DFT results

| formula | symmetry | system | method | remark | result |
|---|---|---|---|---|---|
| Nb_Mo defect in a free-standing 2H-MoSe2 monolayer | - | - | rev-vdW-DF2 | such values missed their lab check | (0/-) acceptor level above the valence band 0.42 eV; (0/-) acceptor level below the conduction band 1.08 eV; position of the 0/-1 defect transition level relative to E_vac -5.12 eV |
| 4H-SiC | P63mc | interstitial W | G₀W₀@r2SCAN + r2SCAN relaxation energies | a lower state may be missing; spin-orbit coupling matters here, and is left out; less sure for a partly filled d or f shell; a charge may not be stable; an unsure finite-size correction; the host's gap may be too narrow; not converged with the cell's size; not checked against measurements | (4+/3+) transition level above the valence band 0.27 eV |
| wurtzite AlN | P63mc | Sr on Al's site, in its lowest form at each charge | DD-r2SCAN | not checked against measurements | (0/-) acceptor level above the valence band 1.86 eV; d(ET − EV)/dp, 0/-1 level 4 meV/GPa; pressure dependence of the (0/-1) level depth below EC, d(EC − ET)/dP 39 meV/GPa |
| ζ-Nb2O5 | - | O-site As (As(O)), 8f Wyckoff site, 2 Nb neighbours, mean distance 1.94 Å | r2SCAN with HSE06 band edges | a lower state may be missing; an unsure finite-size correction; the host's gap is unsure; this method missed its lab check | (5+/3+) transition level above the valence band 2.98 eV; (5+/3+) transition level below the conduction band 1.08 eV |
| normal spinel Al2MgO4 | - | O-site N (N(O)) | DFT-HSE06 | a charge may not be stable; the host's gap may be too narrow; not checked against measurements | (2+/+) double donor level above the valence band 1.36 eV; (2+/+) double donor level below the conduction band 5.82 eV; (+/0) donor level above the valence band 1.56 eV; (+/0) donor level below the conduction band 5.62 eV |
| wurtzite OZn | P63mc | O interstitial (O(i)), minimum-energy configuration at every charge state | DD-r2SCAN | not checked against measurements | (+/0) donor level above the valence band 1.01 eV; d(ET − EV)/dp, +1/0 level -20 meV/GPa; pressure dependence of the (+1/0) level depth below EC, d(EC − ET)/dP 35 meV/GPa |
| α-AlF3 | - | Mo interstitial (Mo(i)) | DD-RSH-CAM | a lower state may be missing; less sure for a partly filled d or f shell; the host's gap may be too wide; this method missed its lab check | (3+/2+) triple donor level above the valence band 7.70 eV; (3+/2+) triple donor level below the conduction band 7.81 eV; (2+/+) double donor level above the valence band 9.73 eV; (2+/+) double donor level below the conduction band 5.78 eV; (+/0) donor level above the valence band 10.68 eV; (+/0) donor level below the conduction band 4.84 eV |
| zinc indium gallium oxide (ZnInGaO4) | R3m | Zn-site Ba (Ba(Zn)) | r2SCAN with HSE06 band edges + a polaron self-interaction correction | the host's gap may be too narrow | (+/0) donor level above the valence band 0.41 eV; (+/0) donor level below the conduction band 2.62 eV |
| vanadium-on-zirconium defect in a suspended monolayer of 1T-ZrS2 | - | - | rev-vdW-DF2 | one charge is never the lowest in HSE06 (negative U); such values missed their lab check | (2+/+) double donor level above the valence band -0.88 eV; (2+/+) double donor level below the conduction band 2.02 eV; position of the +2/+1 defect transition level relative to E_vac -7.48 eV; (+/0) donor level above the valence band 0.31 eV; (+/0) donor level below the conduction band 0.82 eV; position of the +1/0 defect transition level relative to E_vac -6.28 eV |
| rutile F2Mg | P42/mnm | F-site N (N(F)) | G₀W₀@r2SCAN + r2SCAN relaxation energies | the host's gap may be too narrow; not converged with the cell's size; not checked against measurements | (-/2-) double acceptor level above the valence band 10.53 eV |
| Mo on W's site beside an adatom of H in free-standing monolayer 2H-WS2 | - | - | r2SCAN+rVV10 | such values missed their lab check | (0/-) acceptor level above the valence band 1.85 eV; (0/-) acceptor level below the conduction band 0.12 eV; position of the 0/-1 defect transition level relative to E_vac -4.10 eV |
| Ru_W defect in a free-standing 2H-WSe2 monolayer | - | - | r2SCAN+rVV10+SOC | such values missed their lab check | (2+/+) double donor level above the valence band -0.56 eV; (2+/+) double donor level below the conduction band 1.97 eV; position of the +2/+1 defect transition level relative to E_vac -5.65 eV; (+/0) donor level above the valence band 0.28 eV; (+/0) donor level below the conduction band 1.13 eV; position of the +1/0 defect transition level relative to E_vac -4.81 eV |